First-principles data

With PBE0@PBE, we obtain for the (100) surface of GaAl2P2N (Imm2) (3.6 Å film) a computed lowest direct bandgap of 2.882 eV.